Computed values

Zr2TiMg3 (P4/mmm) by WC => average DOS within approximately ±0.2 eV of the Fermi level 0.722 states/eV per atom